According to r²SCAN+rVV10, the (013) surface of Ac2O3 (P21/m) has a surface energy per unit area of 0.94 J/m². According to r²SCAN+rVV10, rhombohedral O4SiZn2 (R-3) has a D_calc of 4.29 g/cc, a formation energy ΔE_cp relative to the most competing phases of -24 meV per atom and an atomisation energy per atom of 5.09 eV atom⁻¹. In experiments on O4SiZn2 (R-3), the density is 4 g/cm³ (willemite). According to DFT-r2SCAN, orthorhombic CaGe3La (Fmmm) has a modulus of rigidity of 31 GPa and a Young's modulus E of 78 GPa. According to DFT-r2SCAN, rhombohedral CFe3Ga (R-3m) has a highest magnetic moment on any atom of 2.29 Bohr magnetons, a μ_0M_s of 0.00 T, an absolute value of the spin polarization at E_F of 0.00 % and an energy gain of the FM state over the most stable alternative spin configuration of -117 meV per magnetic atom.